Simulation summary

At the HSE06 hybrid DFT level, olivine-type AsCaLiO4 shows a theoretical band gap of 5.93 eV.